Computed values

Crystal & Symmetry & Case & Method & Remark & Result \\
\hline
gas-phase reaction Be(OiPr)2 → Be(OiPr) + OiPr & - & - & ωB97M-V//PBE0-D3(BJ) & not checked against measurements & reaction enthalpy for bond cleavage at 298 K 522.7 kJ/mol; Gibbs free energy of reaction at 298 K and 1 bar 471 kJ/mol; Gibbs free energy of reaction at 500 K and 1 bar 433 kJ/mol; Gibbs free energy of reaction at 700 K and 1 bar 395 kJ/mol \\
hcp Ru & P63/mmc & Zr migration by the vacancy mechanism, path: the lowest for long-range travel, on Ru's site, paired with a vacancy of Ru & RPBE & a rival form or path lies close; the same calculation in PBEsol missed its lab check & lowest principal component of the activation elastic dipole tensor, transition state minus the orientation average of the ground state (positive if the crystal expands) 0.2 eV; middle eigenvalue of ΔP = P_saddle − ⟨P_ground state⟩, with ⟨ ⟩ the average over orientations (positive for lattice expansion) 6.4 eV; maximum eigenvalue of the elastic dipole difference P_saddle − ⟨P_gs⟩, with ⟨ ⟩ the average over orientations (positive = expansive) 10.8 eV \\
dried a-SiO2 slab with a free OH coverage of 1.4 nm⁻² and strained Si exposed at the surface & - & N atom (bonded to H and 2 C) of intact adsorbed pyrrole, at a coverage of 0.69/nm² & r2SCAN ΔSCF on r2SCAN+rVV10 geometries & its lab check passed, but had no case like this; one small patch, and a learned potential made the glass; the surface is metastable, as it has a lower form & N 1s core-electron binding energy (CEBE) from the adsorbate-free substrate's vacuum level on a scale anchored to one measured line 407.20 eV \\
the gas-phase dissociative electron attachment e⁻ + SiH3(nBu) → SiH3⁻ + nBu & - & - & r2SCAN-D4//ωB97X-D3(BJ) & not checked against measurements & thermodynamic energy threshold E_thr at 0 K 2.00 eV \\
amorphous mixed oxide of indium, gallium and zinc in the atomic proportions 2:2:1 & - & O atom (bonded to 1 In and 2 Ga; 2.66 Å from the defect) at interstitial H (charge +1; as a hydroxyl; nearest metals In at 2.3 Å, Ga at 2.6 Å, In at 2.6 Å, In at 2.7 Å and Ga at 2.9 Å) & DFT (r2SCAN) & such values missed their lab check; a learned potential made the glass & ¹⁷O quadrupole coupling C_Q (eQV_zz/h) 5.06 MHz; electric field gradient asymmetry parameter 0.73 \\
hydroxylated monoclinic HfO2(-111), with 2.3 terminal OH and 2.3 bridging OH per nm² & - & C atom (bonded to H, C and N; 2.6 Å above the adsorbate-free surface's top heavy atom) of intact adsorbed imidazole, coverage 0.76 per nm² & HSE06 ΔSCF on r2SCAN+rVV10 geometries & not checked against measurements & core-level C 1s binding-energy shift (relative to C bonded to H, C and N in gaseous imidazole, 1.37 and 1.37 Å from its heavy neighbours) 0.41 eV \\
O atom loss from gaseous ClO3 to form ClO2 & - & - & ωB97M-V//ωB97X-D3(BJ) & not checked against measurements & bond dissociation energy at 0 K 1.51 eV \\
cubic GaSb & #216 & Te substituting for Sb at the (110) antiphase boundary, net charge +1, measured from its energy on the bulk site & r2SCAN (VASP) & not checked against measurements & site energy ΔE with a coordination shell of 3 Ga and 1 Sb, 1.2 Å from the central plane of the planar defect 0.232 eV; site energy at 3.2 Å from the fault center with 4 Ga neighbors -0.024 eV; site energy at 5.4 Å from the fault center with 4 Ga neighbors 0.006 eV \\